Calculated properties

* MgBr2 (0001)/In2Ge2O7 (010) heterointerface: r2SCAN+rVV10 with HSE06 band edges ΔE_v (MgBr2 relative to In2Ge2O7) -0.181 eV, ΔE_c (MgBr2 relative to In2Ge2O7) 1.40 eV
* Sr2NI (10-14) on a Mg2Ge (111) substrate: r2SCAN+rVV10 work per unit area to separate the interface into two free surfaces 0.853 J/m², shortest distance across the interface 2.03 Å, interfacial dipole shift -0.829 eV
* Mo2C/InP (100) Schottky junction: r2SCAN with HSE06 band edges (remark: this method failed a lab check: a barrier's change between two contacts on one III–V crystal; this method failed a lab check: a barrier's change between two nitrides or other such compounds on Si or Ge) E_c − E_F at the interface 0.164 eV, E_F − E_v at the interface 1.17 eV
* LiO (11-20) on a SrTiO3 (110) substrate: r2SCAN+rVV10 work per unit area to separate the interface into two free surfaces 1.70 J/m², shortest distance across the interface 1.75 Å, interfacial dipole shift -1.17 eV
* NbPd3 (001) on a Mo2B (001) substrate: r2SCAN+rVV10 work per unit area to separate the interface into two free surfaces 5.35 J/m², shortest distance across the interface 2.06 Å, contact potential difference Φ(NbPd3) − Φ(Mo2B) -0.259 eV
* GaF3 (01-12)/RhF3 (01-12) heterointerface: r2SCAN+rVV10 with HSE06 band edges ΔE_v (GaF3 relative to RhF3) -3.10 eV, ΔE_c (GaF3 relative to RhF3) 1.46 eV
* Ca4P2O (001) on a Rb2CaH4 (001) substrate: r2SCAN+rVV10 work per unit area to separate the interface into two free surfaces 0.815 J/m², shortest distance across the interface 2.43 Å, interfacial dipole shift 1.42 eV
* AlP (111)A/UN2 (111) heterointerface, fit 2: r2SCAN+rVV10 with HSE06 band edges ΔE_v (AlP relative to UN2) 0.491 eV, ΔE_c (AlP relative to UN2) 1.41 eV
* Pm-3m PrCd(110) on Fm-3m Cu(111): r2SCAN+rVV10 work per unit area to separate the interface into two free surfaces 2.56 J/m², shortest distance across the interface 2.59 Å, contact potential difference Φ(PrCd) − Φ(Cu) -1.38 eV
* Im-3m W(111) on P63/mmc YSF(0001), fit 2: r2SCAN+rVV10 shortest distance across the interface 2.15 Å, interfacial dipole shift -0.249 eV
* PtSe2 (0001) on a BeO (11-20) substrate: r2SCAN+rVV10 shortest distance across the interface 2.98 Å, interfacial dipole shift -0.125 eV
* 1L-SnSe2/Bi (01-12) interface: r2SCAN+rVV10 work of adhesion W_adh for rigid separation 0.421 J/m², vertical distance between the monolayer and the surface 3.23 Å, WF of the contact 4.27 eV, vacuum level change (sheet-covered minus bare surface) 0.929 eV